Computed values

formula & symmetry & system & functional & remark & result \\
\hline
Pt2ZnGa2 & P-3m1 & Ag substituting for Zn, 1 in 6 & r2SCAN+SOC & - & near-Fermi-level density of states (DOS, window half-width ≈ 0.4 eV) 0.316 states/eV per atom \\
Au7Ag2 & P-31m & neutral Ar interstitial, 27-atom cell & HISS & doubtful & near-Fermi-level density of states (DOS, window half-width ≈ 0.4 eV) 0.224 states/eV per atom \\
Hf6InN & R-3 & As substituting for N, 1 in 4 & r²SCAN & - & near-Fermi-level density of states (DOS, window half-width ≈ 0.4 eV) 0.774 states/eV per atom \\
Ta$_4$HfSi$_3$ & I4/mcm & - & WC & - & near-Fermi-level density of states (DOS, window half-width ≈ 0.4 eV) 0.585 states/eV per atom \\
Sn$_3$NiPd$_2$La$_3$ & P31m & - & PBEsol & - & near-Fermi-level density of states (DOS, window half-width ≈ 0.4 eV) 0.409 states/eV per atom \\
GeSiC & Cm & neutral vacant carbon site (site 1 of 2), 36-atom supercell & GFN1-xTB (tight binding) & - & near-Fermi-level density of states (DOS, window half-width ≈ 0.4 eV) 0.134 states/eV per atom \\
Ti3CrC4 & R-3m & neutral C vacancy (next to 6 Ti), 32-atom cell & HISS & - & near-Fermi-level density of states (DOS, window half-width ≈ 0.4 eV) 0.184 states/eV per atom; spin polarisation of the electronic states near the Fermi level 41.48 %; total magnetic moment per cell 9.283 μB; max. atomic spin moment m$_s$ 2.415 μB \\
VTi$_2$HfN$_4$ & P4mm & selenium-for-nitrogen substitution (next to 1 Hf and 5 Ti), substitution level 1/16 & HISS & - & near-Fermi-level density of states (DOS, window half-width ≈ 0.4 eV) 0.113 states/eV per atom; spin polarisation of the electronic states near the Fermi level -24.08 %; total magnetic moment per cell 10.74 μB; max. atomic spin moment m$_s$ 2.157 μB \\
Sn$_2$In$_2$Sr$_3$ & Immm & zinc-for-tin substitution, substitution level 1/10 & PBEsol & doubtful: it relaxed to a cell whose proportions differ from the given one's by over 8% & near-Fermi-level density of states (DOS, window half-width ≈ 0.4 eV) 0.432 states/eV per atom \\
ZnNi$_2$RhSc$_4$ & R-3m & ruthenium-for-rhodium substitution, substitution level 1/4 & HSE06 & - & near-Fermi-level density of states (DOS, window half-width ≈ 0.4 eV) 0.461 states/eV per atom \\
PtRuBaO$_6$ & P312 & neutral vacant oxygen site, 27-atom supercell & PBEsol & - & near-Fermi-level density of states (DOS, window half-width ≈ 0.4 eV) 0.495 states/eV per atom; spin polarisation of the electronic states near the Fermi level 22.03 %; total magnetic moment per cell 4.471 μB; max. atomic spin moment m$_s$ 1.061 μB \\
In$_2$CuS$_2$Se$_2$ & C2 & neutral vacant selenium site, 35-atom supercell & HSE03 & - & near-Fermi-level density of states (DOS, window half-width ≈ 0.4 eV) 0.461 states/eV per atom \\